Computed values

PBE run on rocksalt titanium mononitride(001) surface, slab thickness = 4.2 Å finished: mean distance to the nearest neighbour = 2.063 Å, distance between the film's outermost nuclei = 2.201 Å, shortest distance between two atoms = 2.063 Å